{"compound": "tetragonal dipotassium zinc diphosphate", "space_group": "#136", "method": "r2SCAN meta-GGA", "electron effective mass for density of states calculations [m_e]": 0.51, "effective conduction band density of states (300 K) [cm⁻³]": 9.2e+18, "ΔE to next CB [eV]": 0.78, "effective mass of a hole (m*_h) [m_e]": 3.6, "hole DOS mass m_dh [m_e]": 3.5, "300 K effective density of valence-band states N_V [cm⁻³]": 1.6e+20}